First-principles data

isolated Na⁰–Mo⁰ atom pair, lowest potential curve found, separated-atom asymptote set to zero | scalar-relativistic Hartree-Fock (remark: not checked against measurements) | pair potential V(r) at r = 0.5 Å: 940.2 eV | pair potential V(r) at r = 0.6 Å: 517.7 eV | pair potential V(r) at r = 0.7 Å: 302.7 eV | pair potential V(r) at r = 0.8 Å: 190.8 eV | pair potential V(r) at r = 0.9 Å: 128.3 eV | pair potential V(r) at r = 1 Å: 88.96 eV
an isolated pair of neutral Cr atoms, lowest electronic state found, relative to the separate atoms | scalar-relativistic CCSD(T) (remark: not checked against measurements) | pair potential V(r) at r = 0.6 Å: 527.5 eV | pair potential V(r) at r = 0.7 Å: 275.2 eV | pair potential V(r) at r = 0.8 Å: 150.2 eV | pair potential V(r) at r = 0.9 Å: 84.45 eV | pair potential V(r) at r = 1 Å: 47.10 eV | pair potential V(r) at r = 1.1 Å: 24.89 eV
an isolated pair of neutral La and Os atoms, lowest electronic state found, relative to the separate atoms | scalar-relativistic r²SCAN (remark: not checked against measurements) | pair potential V(r) at r = 0.4 Å: 8947.7 eV | pair potential V(r) at r = 0.45 Å: 6221.4 eV | pair potential V(r) at r = 0.5 Å: 4476.3 eV | pair potential V(r) at r = 0.6 Å: 2461.3 eV | pair potential V(r) at r = 0.7 Å: 1406.2 eV | pair potential V(r) at r = 0.8 Å: 834.8 eV
isolated Li⁰–Y⁰ atom pair, lowest potential curve found, separated-atom asymptote set to zero | scalar-relativistic LDA (remark: not checked against measurements) | pair potential V(r) at r = 0.8 Å: 71.20 eV | pair potential V(r) at r = 0.9 Å: 47.24 eV | pair potential V(r) at r = 1 Å: 31.35 eV | pair potential V(r) at r = 1.1 Å: 20.70 eV | pair potential V(r) at r = 1.2 Å: 13.61 eV | pair potential V(r) at r = 1.3 Å: 8.957 eV
isolated P⁰–Kr⁰ atom pair, lowest potential curve found, separated-atom asymptote set to zero | scalar-relativistic PBE0 (remark: not checked against measurements) | pair potential V(r) at r = 3 Å: 0.234 eV | pair potential V(r) at r = 3.25 Å: 0.099 eV | pair potential V(r) at r = 3.5 Å: 0.038 eV
an isolated pair of neutral Be and Os atoms, lowest electronic state found, relative to the separate atoms | scalar-relativistic PBE0 (remark: not checked against measurements) | pair potential V(r) at r = 0.15 Å: 8884.4 eV | pair potential V(r) at r = 0.2 Å: 4893.4 eV | pair potential V(r) at r = 0.25 Å: 2979.5 eV | pair potential V(r) at r = 0.3 Å: 1949.1 eV | pair potential V(r) at r = 0.35 Å: 1328.4 eV | pair potential V(r) at r = 0.4 Å: 927.6 eV
isolated Mg⁰–Mn⁰ atom pair, lowest potential curve found, separated-atom asymptote set to zero | scalar-relativistic r²SCAN (remark: not checked against measurements) | pair potential V(r) at r = 2.8 Å: -0.013 eV | pair potential V(r) at r = 3 Å: -0.132 eV
an isolated pair of neutral Be and B atoms, lowest electronic state found, relative to the separate atoms | scalar-relativistic LDA (remark: not checked against measurements) | pair potential V(r) at r = 1.2 Å: 2.811 eV | pair potential V(r) at r = 1.3 Å: 0.788 eV | pair potential V(r) at r = 1.4 Å: -0.471 eV | pair potential V(r) at r = 1.5 Å: -1.191 eV
an isolated pair of neutral Sr and Bi atoms, lowest electronic state found, relative to the separate atoms | scalar-relativistic MP2 (remark: not checked against measurements; lacks spin-orbit coupling, which matters here) | pair potential V(r) at r = 1.1 Å: 197.7 eV | pair potential V(r) at r = 1.2 Å: 134.9 eV | pair potential V(r) at r = 1.3 Å: 93.29 eV | pair potential V(r) at r = 1.4 Å: 64.98 eV | pair potential V(r) at r = 1.5 Å: 45.45 eV | pair potential V(r) at r = 1.6 Å: 31.87 eV
isolated Ti⁰–Zn⁰ atom pair, lowest potential curve found, separated-atom asymptote set to zero | scalar-relativistic MP2 (remark: not checked against measurements) | pair potential V(r) at r = 1.1 Å: 55.28 eV | pair potential V(r) at r = 1.2 Å: 36.19 eV | pair potential V(r) at r = 1.3 Å: 24.33 eV | pair potential V(r) at r = 1.4 Å: 16.55 eV | pair potential V(r) at r = 1.5 Å: 11.47 eV | pair potential V(r) at r = 1.6 Å: 8.280 eV
isolated Cr⁰–Ga⁰ atom pair, lowest potential curve found, separated-atom asymptote set to zero | scalar-relativistic r²SCAN (remark: not checked against measurements) | pair potential V(r) at r = 0.25 Å: 7993.4 eV | pair potential V(r) at r = 0.3 Å: 5181.5 eV | pair potential V(r) at r = 0.35 Å: 3552.4 eV | pair potential V(r) at r = 0.4 Å: 2503.6 eV | pair potential V(r) at r = 0.45 Å: 1728.3 eV | pair potential V(r) at r = 0.5 Å: 1218.1 eV
isolated Fe⁰–Os⁰ atom pair, lowest potential curve found, separated-atom asymptote set to zero | scalar-relativistic r²SCAN (remark: not checked against measurements; lacks spin-orbit coupling, which matters here) | pair potential V(r) at r = 1 Å: 131.6 eV | pair potential V(r) at r = 1.1 Å: 76.83 eV | pair potential V(r) at r = 1.2 Å: 43.77 eV | pair potential V(r) at r = 1.3 Å: 24.14 eV | pair potential V(r) at r = 1.4 Å: 12.67 eV | pair potential V(r) at r = 1.5 Å: 6.092 eV
isolated Na⁰–W⁰ atom pair, lowest potential curve found, separated-atom asymptote set to zero | scalar-relativistic r²SCAN (remark: not checked against measurements) | pair potential V(r) at r = 0.25 Å: 7762.9 eV | pair potential V(r) at r = 0.3 Å: 4952.3 eV | pair potential V(r) at r = 0.35 Å: 3290.4 eV | pair potential V(r) at r = 0.4 Å: 2279.2 eV | pair potential V(r) at r = 0.45 Å: 1628.1 eV | pair potential V(r) at r = 0.5 Å: 1183.6 eV
isolated F⁰–Si⁰ atom pair, lowest potential curve found, separated-atom asymptote set to zero | scalar-relativistic MP2 (remark: not checked against measurements) | pair potential V(r) at r = 1.4 Å: -5.323 eV
isolated In⁰–Pt⁰ atom pair, lowest potential curve found, separated-atom asymptote set to zero | scalar-relativistic Hartree-Fock (remark: not checked against measurements) | pair potential V(r) at r = 0.4 Å: 8387.1 eV | pair potential V(r) at r = 0.45 Å: 5832.0 eV | pair potential V(r) at r = 0.5 Å: 4188.8 eV | pair potential V(r) at r = 0.6 Å: 2319.4 eV | pair potential V(r) at r = 0.7 Å: 1335.4 eV | pair potential V(r) at r = 0.8 Å: 788.1 eV
isolated Mn⁰–Zr⁰ atom pair, lowest potential curve found, separated-atom asymptote set to zero | scalar-relativistic LDA (remark: not checked against measurements) | pair potential V(r) at r = 1.2 Å: 27.70 eV | pair potential V(r) at r = 1.3 Å: 13.09 eV | pair potential V(r) at r = 1.4 Å: 4.454 eV | pair potential V(r) at r = 1.5 Å: -0.364 eV | pair potential V(r) at r = 1.6 Å: -2.781 eV | pair potential V(r) at r = 1.8 Å: -4.313 eV